DFT results

According to r2SCAN+D3(BJ), HfTi2Ga3 (space group P-3m1) has an E_f of -0.35 eV atom⁻¹.
At the AM05 level, TiAlSi (space group P-62m) (remark: doubtful: it includes the strain energy of another functional's geometry) shows an E_f of -0.49 eV atom⁻¹.
At the r²SCAN level, YAgOSe (space group R-3m) shows an E_f of -2.11 eV atom⁻¹.
According to r2SCAN+D3(BJ), YHSe2 (space group P21/m) has an E_f of -1.37 eV atom⁻¹.
According to r²SCAN, GaAlSb2 (space group Pmn21) has an E_f of -0.24 eV atom⁻¹.
According to HSE, HfPt2SSe5 (space group P3m1) (remark: doubtful: it includes the strain energy of another functional's geometry) has an E_f of -0.82 eV atom⁻¹.
According to r2SCAN+rVV10, FrInS2 (space group C2/c) has an E_f of -1.17 eV atom⁻¹.
According to DFT-LDA, WIrGe (space group F-43m) has an E_f of 0.07 eV atom⁻¹.
At the TM level, BaCdGa3 (space group I-4m2) shows an E_f of -0.42 eV atom⁻¹.
At the PET-OMat-S (machine-learned potential) level, Zn2CuAs (space group Fm-3m) shows an E_f of 0.18 eV atom⁻¹.
At the HSE level, Cs2SrHgCl6 (space group Fm-3m) shows an E_f of -1.84 eV atom⁻¹.
At the PET-OMat-S (machine-learned potential) level, YRuIrSi2 (space group I-4m2) shows an E_f of -1.03 eV atom⁻¹.
At the vdW-DF2 level, Sc4Te3 (space group R-3m) shows an E_f of -0.80 eV atom⁻¹.
According to r²SCAN, Mg3ZnSe3Te (space group Cm) has an E_f of -1.19 eV atom⁻¹.
At the r²SCAN level, copper(I) aluminate (space group R-3m) shows an E_f of -2.06 eV atom⁻¹.
At the GGA-PBEsol level, In2Ga4AsP3Bi2 (space group C2) shows an E_f of -0.11 eV atom⁻¹.